Computed values

Compound & System & Functional & Remark & Result \\
\hline
P at the Cu(111)/Ta-terminated rock-salt TaN(111) coincidence interface & 0.72 nm² of interface per solute atom, surface cell ratio 13:9, relative rotation 13.9°, residual TaN strain -2.3% / -2.3% & r2SCAN meta-GGA & this method missed its lab check; an idealized interface, with no sites tried inside the TaN; the partner has distorted; the conductor would break within itself first & Rice-Wang change in the work of separation per solute atom (negative if embrittling) (solute on the Cu fracture surface) 0.15 eV; change in the work of separation per area (solute on the Cu fracture surface) 0.03 J/m² \\
Ge at the coincidence-type interphase boundary between (111)-oriented Cu and (0001)-oriented, Ta-terminated trigonal Ta₂N & 0.72 nm² of interface per solute atom, surface cell ratio 13:9, relative rotation 13.9°, residual Ta₂N strain -1.2% / -1.2% & RPBE & the same calculation in r2SCAN missed its lab check; an idealized interface, with no sites tried inside the Ta2N; the conductor would break within itself first & Rice-Wang change in the work of separation per solute atom (negative if embrittling) (solute on the Cu fracture surface) -0.34 eV \\
interstitial O at the coincidence interface of C54 TiSi2(001) with Ta-terminated WC-type TaN(0001) & solute coverage of one atom per 1.38 nm², surface unit cells matched 7:19, relative rotation 4.2°, -1.2% and -1.8% strain on TaN, a < b < c setting & RPBE & the same calculation in r2SCAN missed its lab check; an idealized interface, with no sites tried inside the TaN; may depend strongly on the coverage; the conductor would break within itself first & Rice-Wang change in the work of separation per solute atom (negative if embrittling) (solute on the TiSi2 fracture surface) -0.78 eV \\
Mo at the coincidence heterointerface of Ir(111) on Si-terminated 3C-SiC(111) & 0.77 nm² of interface per solute atom, surface cell ratio 4:3, relative rotation 30°, residual SiC strain 1.9% / 1.9% & r2SCAN meta-GGA & this method missed its lab check; an idealized interface, with no sites tried inside the SiC; the conductor would break within itself first & Rice-Wang change in the work of separation per solute atom (negative if embrittling) (solute on the Ir fracture surface) -0.30 eV; change in the work of separation per area (solute on the Ir fracture surface) -0.06 J/m² \\
Sn at the Rh/TaN coincidence phase boundary, (111) plane of Rh against the Ta-terminated (0001) plane of WC-type TaN & 1.00 nm² of interface per solute atom, surface cell ratio 16:13, relative rotation 13.9°, residual TaN strain 1.5% / 1.5% & DFT (PBEsol) & the same calculation in r2SCAN missed its lab check; an idealized interface, with no sites tried inside the TaN; the conductor would break within itself first & Rice-Wang change in the work of separation per solute atom (negative if embrittling) (solute on the Rh fracture surface) -1.28 eV \\
substitutional P on the Ir site at the Σ3 (111)[11̄0] symmetric tilt grain boundary of CsCl-type IrAl & solute coverage of one atom per 0.62 nm² & r2SCAN meta-GGA & not checked against measurements; the fracture surfaces are metastable; the host has moments that may be an artifact & Rice-Wang change in the work of separation per solute atom (negative if embrittling) (solute left where the cleavage finds it) -1.96 eV; change in the work of separation per area (solute left where the cleavage finds it) -0.51 J/m² \\
F solute atom in the [001]-tilt Σ5 (210) symmetric grain boundary of bcc W & solute coverage of one atom per 0.90 nm² & r2SCAN meta-GGA & only its sign was checked against measurements & Rice-Wang change in the work of separation per solute atom (negative if embrittling) (solute at its most stable site on either fracture surface) -3.86 eV; change in the work of separation per area (solute at its most stable site on either fracture surface) -0.69 J/m² \\
La at the Σ3 (111)[1-10] symmetric tilt grain boundary in fcc Cu & one solute atom per 0.66 nm² & RPBE & only its sign in r2SCAN was checked against measurements & Rice-Wang change in the work of separation per solute atom (negative if embrittling) (solute at its most stable site on either fracture surface) -2.60 eV \\
Ru at the Ir(111)/β-Si₃N₄(0001) coincidence interface & 1.60 nm² of interface per solute atom, surface cell ratio 25:3, relative rotation 30°, residual Si₃N₄ strain 3.2% / 3.2% & DFT (PBEsol) & the same calculation in r2SCAN missed its lab check; an idealized interface, with no sites tried inside the Si3N4; the fracture surfaces are metastable; includes a transfer of charge that parted faces wouldn't have & Rice-Wang change in the work of separation per solute atom (negative if embrittling) (solute on the Si3N4 fracture surface) 2.25 eV \\
Sc-site Ti at the commensurate Al₃Sc(111)/TaN(0001) heterointerface, with TaN in the WC structure type and Ta-terminated & 0.87 nm² of interface per solute atom, surface cell ratio 1:4, relative rotation 0°, residual TaN strain -1.6% / -1.6% & RPBE & the same calculation in r2SCAN missed its lab check; an idealized interface, with no sites tried inside the TaN; the conductor would break within itself first & Rice-Wang change in the work of separation per solute atom (negative if embrittling) (solute on the TaN fracture surface) 2.46 eV \\
Sn substituting for Al at the Σ5 (310)[001] symmetric tilt grain boundary in CsCl-type RhAl & one solute atom per 0.84 nm² & r2SCAN meta-GGA & not checked against measurements & Rice-Wang change in the work of separation per solute atom (negative if embrittling) (solute at its most stable site on either fracture surface) -0.78 eV; change in the work of separation per area (solute at its most stable site on either fracture surface) -0.15 J/m²; free-surface segregation energy from a substitutional site in bulk RhAl (negative if bound) (solute at its most stable site on either fracture surface) -2.38 eV \\
carbon at the [11̄0] tilt Σ3 (111) symmetric coincidence-site-lattice grain boundary in BCC Ta & solute coverage of one atom per 0.76 nm² & DFT (PBEsol) & only its sign in r2SCAN was checked against measurements & Rice-Wang change in the work of separation per solute atom (negative if embrittling) (solute at its most stable site on either fracture surface) 0.75 eV \\
Mg at the Ir/SiO₂ coincidence phase boundary, (111) plane of Ir against the O-terminated (0001) plane of α-quartz SiO₂ & 0.83 nm² of interface per solute atom, surface cell ratio 13:4, relative rotation 13.9°, residual SiO₂ strain -0.4% / -0.4% & RPBE & the same calculation in r2SCAN missed its lab check; an idealized interface, with no sites tried inside the SiO2; the partner has distorted; a lower, rearranged form isn't counted; the fracture surfaces are metastable; the bare oxygen-rich face may have a lower form & Rice-Wang change in the work of separation per solute atom (negative if embrittling) (solute on the Ir fracture surface) 1.79 eV \\
Cu replacing Mo at the coincidence interface between tetragonal MoSi₂ (110) and body-centred cubic Ta (110) & one impurity atom per 1.06 nm², near-coincidence match of 3:7 surface cells, in-plane rotation 24.7°, misfit accommodated by straining the tantalum 1.4% and -3.1% & DFT (PBEsol) & the same calculation in r2SCAN missed its lab check; an idealized interface, with no sites tried inside the Ta; the conductor would break within itself first & Rice-Wang change in the work of separation per solute atom (negative if embrittling) (solute on the MoSi2 fracture surface) -1.39 eV \\
manganese impurity at the (202̄1)[12̄10] symmetric tilt boundary in hexagonal close-packed ruthenium & solute coverage of one atom per 0.72 nm² & DFT (PBEsol) & only its sign in r2SCAN was checked against measurements & Rice-Wang change in the work of separation per solute atom (negative if embrittling) (solute at its most stable site on either fracture surface) -0.24 eV \\
Pd impurity in the Σ5 (001) twist GB of bcc Mo & solute coverage of one atom per 0.99 nm² & RPBE & only its sign in r2SCAN was checked against measurements & Rice-Wang change in the work of separation per solute atom (negative if embrittling) (solute at its most stable site on either fracture surface) -0.98 eV \\
interfacial Cl at coincident Ru(0001)/TaN(0001) (WC type, Ta-terminated) & 1.01 nm² of interface per solute atom, surface cell ratio 16:13, relative rotation 13.9°, residual TaN strain 2.2% / 2.2% & RPBE & the same calculation in r2SCAN missed its lab check; an idealized interface, with no sites tried inside the TaN; the conductor would break within itself first & Rice-Wang change in the work of separation per solute atom (negative if embrittling) (solute on the Ru fracture surface) -4.88 eV \\
Hf solute atom at the [11̄0]-axis Σ11 symmetric tilt CSL boundary on the (113) plane of fcc Ir & solute coverage of one atom per 0.86 nm² & RPBE & only its sign in r2SCAN was checked against measurements & Rice-Wang change in the work of separation per solute atom (negative if embrittling) (solute at its most stable site on either fracture surface) 0.01 eV \\
interstitial B at the metastable form of the coincidence interface of C54 TiSi2(001) with N-terminated TiN(111) & solute coverage of one atom per 1.38 nm², surface unit cells matched 7:19, relative rotation 4.2°, -3.1% and -3.6% strain on TiN, a < b < c setting & r2SCAN meta-GGA & this method missed its lab check; an idealized interface, with no sites tried inside the TiN; the clean interface may be only metastable; the fracture surfaces are metastable; may depend strongly on the coverage; the host has moments that may be an artifact; the conductor would break within itself first & Rice-Wang change in the work of separation per solute atom (negative if embrittling) (solute on the TiN fracture surface) -2.24 eV; change in the work of separation per area (solute on the TiN fracture surface) -0.26 J/m² \\
Mn on the Mo site at the (114)[11̄0] symmetric tilt grain boundary in C11b MoSi₂ & solute coverage of one atom per 0.81 nm² & r2SCAN meta-GGA & not checked against measurements; the host has moments that may be an artifact; the fracture surfaces are metastable & Rice-Wang change in the work of separation per solute atom (negative if embrittling) (solute at its most stable site on either fracture surface) -0.90 eV; change in the work of separation per area (solute at its most stable site on either fracture surface) -0.18 J/m²; free-surface segregation energy from a substitutional site in bulk MoSi2 (negative if bound) (solute at its most stable site on either fracture surface) -1.74 eV \\
In solute atom at the [11̄0]-axis Σ11 symmetric tilt CSL boundary on the (113) plane of fcc Rh & solute coverage of one atom per 0.84 nm² & DFT (PBEsol) & only its sign in r2SCAN was checked against measurements & Rice-Wang change in the work of separation per solute atom (negative if embrittling) (solute at its most stable site on either fracture surface) -1.30 eV \\
Al-site Cu at the commensurate NiAl(110)/TaN(0001) heterointerface, with TaN in the WC structure type and Ta-terminated & 1.51 nm² of interface per solute atom, surface cell ratio 13:20, relative rotation 16.1°, residual TaN strain 1.5% / -0.6% & RPBE & the same calculation in r2SCAN missed its lab check; an idealized interface, with no sites tried inside the TaN; the conductor would break within itself first & Rice-Wang change in the work of separation per solute atom (negative if embrittling) (solute on the NiAl fracture surface) 0.60 eV \\
Co_Ru substitutional defect at the coincidence-site interface of RuAl(110) and cubic (3C) SiC(111) with Si termination & 1.64 nm² of interface per solute atom, surface cell ratio 13:20, relative rotation 16.1°, residual SiC strain 0.8% / -1.3% & RPBE & the same calculation in r2SCAN missed its lab check; an idealized interface, with no sites tried inside the SiC & Rice-Wang change in the work of separation per solute atom (negative if embrittling) (solute on the RuAl fracture surface) 0.07 eV \\
Mn substituting for Si at the (113) twin boundary in C54 TiSi2 & one solute atom per 0.72 nm², with a the shortest axis and c the longest & DFT (PBEsol) & not checked against measurements; the fracture surfaces are metastable; may depend strongly on the coverage & Rice-Wang change in the work of separation per solute atom (negative if embrittling) (solute at its most stable site on either fracture surface) 0.80 eV \\
ruthenium at the coincidence-lattice interface between the (111) face of Rh and the (001) face of TiN & 1.00 nm² of interface per solute atom, surface cell ratio 16:11, relative rotation 4.3°, residual TiN strain 2.4% / -0.8% & RPBE & the same calculation in r2SCAN missed its lab check; an idealized interface, with no sites tried inside the TiN & Rice-Wang change in the work of separation per solute atom (negative if embrittling) (solute on the Rh fracture surface) -0.09 eV \\
Cl on Si sites at the coincidence-matched Ru(0001)/B20 CoSi(001) interface & one impurity atom per 0.96 nm², near-coincidence match of 5:15 surface cells, in-plane rotation 11.6°, misfit accommodated by straining the ruthenium 2.5% and -1.4% & RPBE & the same calculation in r2SCAN missed its lab check; an idealized interface, with no sites tried inside the Ru; the interface was relaxed in a higher electronic state; the host has moments that may be an artifact; the conductor would break within itself first & Rice-Wang change in the work of separation per solute atom (negative if embrittling) (solute on the CoSi fracture surface) -3.42 eV \\
Mg at the Σ13 (510)[001] symmetric tilt grain boundary in fcc Al & solute coverage of one atom per 1.22 nm² & r2SCAN meta-GGA & only its sign was checked against measurements & Rice-Wang change in the work of separation per solute atom (negative if embrittling) (solute at its most stable site on either fracture surface) 0.23 eV; change in the work of separation per area (solute at its most stable site on either fracture surface) 0.03 J/m² \\
Al replacing Si at the Σ3 (111)[11̄0] symmetrical tilt grain boundary in C1 NiSi₂ & solute coverage of one atom per 0.88 nm² & RPBE & not checked against measurements & Rice-Wang change in the work of separation per solute atom (negative if embrittling) (solute at its most stable site on either fracture surface) -0.43 eV \\
Ti at the coherent interface of Cu(111) with two sheets of h-BN & one solute atom per 0.66 nm², matched at 1:1 surface cells, rotated by 0°, BN strained by 0.7% and 0.7% & r2SCAN+rVV10 & the same calculation in r2SCAN missed its lab check; an idealized interface, with no sites tried inside the BN & Rice-Wang change in the work of separation per solute atom (negative if embrittling) (solute on the Cu fracture surface) 0.02 eV; change in the work of separation per area (solute on the Cu fracture surface) 0.00 J/m² \\
interstitial B at the coincidence interface of Si-terminated CoSi2(111) with N-terminated wurtzite AlN(000-1) & 1.10 nm² of interface per solute atom, surface cell ratio 9:13, relative rotation 13.9°, residual AlN strain 0.7% / 0.7% & RPBE & the same calculation in r2SCAN missed its lab check; an idealized interface, with no sites tried inside the AlN; it's nearly two separate defects in one place; may depend strongly on the coverage; on the faces it's nearly two separate defects; the conductor would break within itself first & Rice-Wang change in the work of separation per solute atom (negative if embrittling) (solute on the CoSi2 fracture surface) 0.30 eV \\
P substituting for Al at the coincidence interface of Al-terminated θ-CuAl2(001) with Ti(0001) & one solute atom per 1.08 nm², matched at 3:15 surface cells, rotated by 15°, Ti strained by 0.1% and -3.6% & r2SCAN meta-GGA & this method missed its lab check; an idealized interface, with no sites tried inside the Ti; the partner has distorted; may depend strongly on the coverage; the host has moments that may be an artifact; the interface was relaxed in a higher electronic state; the conductor would break within itself first; the fracture surfaces are metastable & Rice-Wang change in the work of separation per solute atom (negative if embrittling) (solute on the Ti fracture surface) -0.99 eV; change in the work of separation per area (solute on the Ti fracture surface) -0.15 J/m² \\
C at the coincidence interface of Cu(111) with C-terminated 3C-SiC(-1-1-1) & 0.72 nm² of interface per solute atom, surface cell ratio 13:9, relative rotation 13.9°, residual SiC strain -1.4% / -1.4% & r2SCAN meta-GGA & this method missed its lab check; an idealized interface, with no sites tried inside the SiC; includes a transfer of charge that parted faces wouldn't have & Rice-Wang change in the work of separation per solute atom (negative if embrittling) (solute on the SiC fracture surface) -0.34 eV; change in the work of separation per area (solute on the SiC fracture surface) -0.08 J/m² \\